With r²SCAN+SOC, we obtain for Al1 Ru3 Ta1 [Cmcm, orthorhombic] a N(E) within ~0.2 eV of EF of 0.534 states/eV per atom.
Calculations on Mg6TiO8 [Fm-3m] (+1.5% uniaxial strain along [001], other dimensions held) with DSH yield a calculated Eg^dir of 7.738 eV.